DFT results

Task: estimate the a mean-field microkinetic model on r2SCAN+rVV10//rev-vdW-DF2 (worse than guessing on published processes) result for the Al$_3$Ta film grown by thermal ALD from sequential Ta(CH$_3$O)$_5$ and AlH(CH$_3$)$_2$ exposures, in that order, on Al-terminated Al$_3$Ta(110) (doses: 10 Pa for 2 s then 100 Pa for 10 s, with 5 s purges) (remark: this model missed its lab check; the model has no sink for the precursor's carbon, so any that stays limits growth; saturation is unsure, as dense layers rebuild the surface; no growth of Al3Ta, with solid TaC favoured; that may be false, as this functional puts deposition too far uphill).
Answer: net growth per cycle (GPC) of Al at 100 °C 0.00 atoms/nm² and net growth per cycle (GPC) of Ta at 100 °C 0.00 atoms/nm²

Task: estimate the a mean-field microkinetic model on RPBE//rev-vdW-DF2 (worse than guessing on published processes) result for thermal ALD of RhAl on Al/Rh-terminated RhAl(110) from [RhCl(PF3)2]2, then AlCl3, then H2 (doses: 10 Pa for 2 s then 100 Pa for 10 s then 100 Pa for 10 s, with 5 s purges) (remark: this model missed its lab check; growth from the precursor alone may be false; self-limited growth, off the film's composition; not yet steady).
Answer: net growth per cycle (GPC) of Al at 100 °C 0.00 atoms/nm² and net growth per cycle (GPC) of Rh at 100 °C 0.22 atoms/nm²

Q: What does a mean-field microkinetic model on optB88-vdW//rev-vdW-DF2 (worse than guessing on published processes) give for thermal ALD of TiAl on Al-terminated γ-TiAl(110) from Ti(N(CH3)2)2Cl2, then Al(CH3CH(CH2)CH3)3 (doses: 10 Pa for 2 s then 100 Pa for 10 s, with 5 s purges) (remark: this model missed its lab check; growth from the precursor alone may be false; the model has no sink for the precursor's carbon, so any that stays limits growth; saturation is unsure, as dense layers rebuild the surface; growth, off the film's composition, with solid AlN favoured; the co-reactant alone keeps depositing its own metal)?
A: The net growth per cycle (GPC) of Al at 200 °C is 1.1 atoms/nm², the net growth per cycle (GPC) of Ti at 200 °C is 0.34 atoms/nm², the net growth per cycle (GPC) of Al at 300 °C is 2.9 atoms/nm² and the net growth per cycle (GPC) of Ti at 300 °C is 0.95 atoms/nm².

Task: estimate the a mean-field microkinetic model on RPBE//rev-vdW-DF2 (worse than guessing on published processes) result for thermal ALD of RuAl on Al-terminated RuAl(100) from Ru(acac)2(CO)2, then AlH(CH3)2 (doses: 10 Pa for 2 s then 100 Pa for 10 s, with 5 s purges, acac: acetylacetonate) (remark: this model missed its lab check; the model has no sink for the precursor's carbon, so any that stays limits growth; some by-products' volatility is assumed; the cycles deposit an excess of the co-reactant's metal, with solid Al2O3 favoured; the co-reactant alone keeps depositing its own metal).
Answer: net growth per cycle (GPC) of Al at 300 °C 6.9 atoms/nm², net growth per cycle (GPC) of Ru at 300 °C 0.00 atoms/nm², net growth per cycle (GPC) of Al at 400 °C 430 atoms/nm² and net growth per cycle (GPC) of Ru at 400 °C 0.00 atoms/nm²

Q: What does a mean-field microkinetic model on RPBE//rev-vdW-DF2 (worse than guessing on published processes) give for thermal ALD of CuAl2 on Al-terminated θ-CuAl2(001) from [CuCl]3, then Al(N(CH3)2)3, then H2 (doses: 10 Pa for 2 s then 100 Pa for 10 s then 100 Pa for 10 s, with 5 s purges) (remark: this model missed its lab check; growth from the precursor alone may be false; saturation is unsure, as dense layers rebuild the surface; self-limited growth, off the film's composition, with solid C favoured)?
A: The net growth per cycle (GPC) of Al at 400 °C is 0.63 atoms/nm² and the net growth per cycle (GPC) of Cu at 400 °C is 5.3 atoms/nm².

Q: What does a mean-field microkinetic model on RPBE//rev-vdW-DF2 (worse than guessing on published processes) give for the thermal ALD cycle IrCl(CO)$_3$ → purge → Al(CH$_3$)$_2$Cl → purge → H$_2$ → purge for IrAl on the Al/Ir-terminated (110) surface of IrAl (doses: 10 Pa for 2 s then 100 Pa for 10 s then 100 Pa for 10 s, with 5 s purges) (remark: this model missed its lab check; growth from the precursor alone may be false; the model has no sink for the precursor's carbon, so any that stays limits growth; saturation is unsure, as dense layers rebuild the surface; unlimited, CVD-like growth from an endless supply of gas; the amount may depend on the film's assumed reach)?
A: The net growth per cycle (GPC) of Al at 400 °C is 56 atoms/nm² and the net growth per cycle (GPC) of Ir at 400 °C is 56 atoms/nm².

Task: estimate the a mean-field microkinetic model on RPBE//rev-vdW-DF2 (worse than guessing on published processes) result for the thermal ALD cycle Co$_2$(CO)$_8$ → purge → Al(CH$_3$)$_2$Cl → purge → H$_2$ → purge for CoAl on the Al/Co-terminated (110) surface of CoAl (doses: 10 Pa for 2 s then 100 Pa for 10 s then 100 Pa for 10 s, with 5 s purges) (remark: this model missed its lab check; growth from the precursor alone may be false; the model has no sink for the precursor's carbon, so any that stays limits growth; unlimited, CVD-like growth from an endless supply of gas, off the film's composition, with solid C favoured).
Answer: net growth per cycle (GPC) of Al at 100 °C 0.00 atoms/nm², net growth per cycle (GPC) of Co at 100 °C 1600 atoms/nm², net growth per cycle (GPC) of Al at 200 °C 2.9 atoms/nm², net growth per cycle (GPC) of Co at 200 °C 120000 atoms/nm², net growth per cycle (GPC) of Al at 300 °C 4.3 atoms/nm² and net growth per cycle (GPC) of Co at 300 °C 170000 atoms/nm²

Task: estimate the a mean-field microkinetic model on r2SCAN+rVV10//rev-vdW-DF2 (worse than guessing on published processes) result for thermal atomic layer deposition of NiAl from Ni(CO)$_4$ followed by AlH(CH$_3$)$_2$ on the mixed Al/Ni-terminated NiAl(110) surface (doses: 10 Pa for 2 s then 100 Pa for 10 s, with 5 s purges) (remark: this model missed its lab check; growth from the precursor alone may be false; the model has no sink for the precursor's carbon, so any that stays limits growth; saturation is unsure, as dense layers rebuild the surface; the cycles deposit an excess of the co-reactant's metal, with solid C favoured; the co-reactant alone keeps depositing its own metal; the precursor alone deposits more if its residues can form a compound).
Answer: net growth per cycle (GPC) of Al at 400 °C 37 atoms/nm² and net growth per cycle (GPC) of Ni at 400 °C 0.10 atoms/nm²

Task: estimate the a mean-field microkinetic model on rev-vdW-DF2 (worse than guessing on published processes) result for Al$_3$Sc film growth on Al$_3$Sc(111) (Al/Sc termination) from ScBr$_3$–Al(N(CH$_3$)$_2$)3–H$_2$ thermal ALD cycles (doses: 10 Pa for 2 s then 100 Pa for 10 s then 100 Pa for 10 s, with 5 s purges) (remark: this model missed its lab check; saturation is unsure, as dense layers rebuild the surface; no growth of Al3Sc, with solid C favoured; that may be false, as this functional puts deposition too far uphill).
Answer: net growth per cycle (GPC) of Al at 400 °C 0.14 atoms/nm² and net growth per cycle (GPC) of Sc at 400 °C 0.046 atoms/nm²

Q: What does a mean-field microkinetic model on r2SCAN+rVV10//rev-vdW-DF2 (worse than guessing on published processes) give for thermal ALD of Al3Ti on Al-terminated Al3Ti(110) from Ti(N(CH3)2)4, then AlH(CH3)2 (doses: 10 Pa for 2 s then 100 Pa for 10 s, with 5 s purges) (remark: this model missed its lab check; the model has no sink for the precursor's carbon, so any that stays limits growth; saturation is unsure, as dense layers rebuild the surface; no growth of Al3Ti, with solid AlN favoured; that may be false, as this functional puts deposition too far uphill; the co-reactant alone keeps depositing its own metal; not yet steady)?
A: The net growth per cycle (GPC) of Al at 100 °C is 0.013 atoms/nm² and the net growth per cycle (GPC) of Ti at 100 °C is 0.00 atoms/nm².